Within DFT (PBE), Sn2PbSi (P3m1) is found to have a K0 of 38 GPa.
SnSi2GeO8 (P1) was studied in DFT (PBEsol), where its static dielectric constant κ equals 5.3.
Mg4STe3 (P-4m2) was studied in RPBE, where its electron band mass equals 0.24 m_e.
Mn3Pt (P-4m2) (-1.5% biaxial strain in the (001) plane) was studied in SevenNet-0 (machine-learned potential) (remark: doubtful), where its strain-induced change in total energy equals 3.572 meV per atom and its half-trace of the in-plane stress tensor (compression negative) equals -3.206 GPa.
Within DFT (PBEsol), Fe3NiO4 (Pmmm) (-1% biaxial strain in the (001) plane) is found to have a largest local spin magnetic moment μ_spin of 3.662 μ_B and a half-trace of the in-plane stress tensor (compression negative) of -1.482 GPa.
Within r2SCAN meta-GGA, Fe3RhN (Pm-3m) (-0.8% biaxial strain in the (111) plane) (remark: doubtful) is found to have a strain-induced change in total energy of -1.687 meV per atom and a half-trace of the in-plane stress tensor (compression negative) of 1.491 GPa.
Within r2SCAN+D3(BJ), W3NbS4Te4 (P3m1) (+1.2% biaxial strain in the (0001) plane) is found to have an out-of-plane strain ε⊥ for the (0001) orientation of -0.443 %.
Within DFT-LDA, Mo2F5 (C2/c) (on the lattice of Cr2F5) is found to have an electron spin polarization in an energy window around EF of 0.04 %.
HfWO5 (I4mm) (at 3 GPa) was studied in r2SCAN meta-GGA, where its calculated direct band gap equals 1.991 eV.
CsTlTiCl6 (P3m1) was studied in PET-MAD-S 1.6 (machine-learned potential), where its volume per atom equals 28.8 Å3/atom.
TaAl2 (Cmmm) was studied in DFT (PBEsol), where its near-Fermi-level density of states (DOS, window half-width ≈ 0.2 eV) equals 0.453 states/eV per atom, its Voigt–Reuss–Hill shear modulus equals 82.01 GPa and its isotropic Young's modulus in the Voigt–Reuss–Hill (VRH) scheme equals 207.0 GPa.
In the lab, Sc2O3 (Ia-3) shows a band gap of 5.7 eV. Sc2O3 (scandium oxide) (R-3) was studied in HSE06 hybrid DFT, where its calculated direct band gap equals 5.978 eV.
BaPbTi2O6 (Pm) (-0.5% biaxial strain in the (001) plane) was studied in DFT (PBEsol), where its electron band mass equals 0.74 m_e.
When Ga2O3 (C2/m) is measured, the static permittivity is 10 (approximate). monoclinic gallium oxide was studied in DFT (PBEsol), where its static dielectric constant κ equals 11.8.
Within PET-MAD-S 1.6 (machine-learned potential), Ag5CuIn2 (Pm) is found to have a minimum optical phonon frequency ω_min at the Γ point (imaginary modes negative) of 69.77 cm^-1.
Within RPBE, HfNbCl6 (Fm-3m) is found to have a minimum optical phonon frequency ω_min at the Γ point (imaginary modes negative) of -44.93 cm^-1.